Formula, Space group, Functional, Collinear spin Hall conductivity from r2SCAN with spins parallel to the spin current [ħ/e S/cm], σSH (r2SCAN) [ħ/e S/cm]
Ta8WOsSb2, "P4mm, No. 99", "r²SCAN, intrinsic part, bands filled at 300 K", 302, -452
BiNi2Te3, "P-3m1, No. 164", "r²SCAN, intrinsic part, bands filled at 300 K", 118, 142
Nb4SiC3, "P6_3/mmc, No. 194", "r²SCAN, intrinsic part, bands filled at 300 K", 32, -92
InBi3, "P-3m1, No. 164", "r²SCAN, intrinsic part, bands filled at 300 K", 159, 617